DFT results

We ran a photodiode's simulation (drift-diffusion from r2SCAN+rVV10 and HSE06, with an input set by hand) on BaTe₃ (#113) (wavelength: 980, thickness: 1500, diameter: 20, bias: 2, gap: HSE06, bands: hse06, hole mobility: 40) (remark: with an input set by hand) and found that its quantum efficiency at a wavelength of 980 nm is 0.00 % and its bandwidth-efficiency product is 0.00 GHz.